* silicon-I, Pt_Si-F_i, charge +1, Cs but nearly C3v symmetry, local vibrational mode: the only one found about its light atoms, mainly a stretch of Si-F: DFT (r2SCAN) (remark: further local modes may be missing) isotope shift of the harmonic wavenumber (³⁰Si in place of ²⁸Si at a Si 1.63 Å from the defect's F) -10.4 cm-1
* monoclinic hafnia [P2_1/c, no. 14], In_Hf-N_O, charge +4, at a 3-fold site of O, C1 symmetry, local vibrational mode: the highest of 3, mainly a stretch of O-N: DFT (r2SCAN) (remark: its lab check passed, but had no case like this; the structure may be metastable in r2SCAN) isotope shift of the harmonic wavenumber (¹⁵N in place of ¹⁴N at the defect's N) -25.2 cm-1, isotope shift of the harmonic wavenumber (¹⁸O in place of ¹⁶O at an O 1.25 Å from the defect's N) -30.4 cm-1